DFT results

α-quartz silica (space group P3121, #152), +1.5% biaxial strain in (0001), no Poisson relaxation | HSE06+D3(BJ) | computed band gap 7.35 eV; vs expt.: unstrained SiO2 (quartz, P3121): band gap = 9.0 eV (approximate)
ordered Ni2Ge0.5Si0.5 (space group P-6m2, #187) | r²SCAN+rVV10 | formation energy -0.36 eV per atom
ceria (space group I41/amd, #141) | LDA | lowest optical phonon at the zone centre (negative if imaginary) 111.1 cm⁻¹ | mean electronic relative permittivity 5.773; vs expt.: CeO2 (fluorite, Fm-3m): electronic permittivity = 5.31
WRe2SnTe8 (space group Pm, #6) | PBE+D3(BJ) | lattice constant a 6.265 Å | lattice constant b 3.486 Å | lattice constant c 13.96 Å | density 9.245 g/cm³ | mean distance to the nearest neighbour 2.750 Å | β of the conventional cell 93.17 °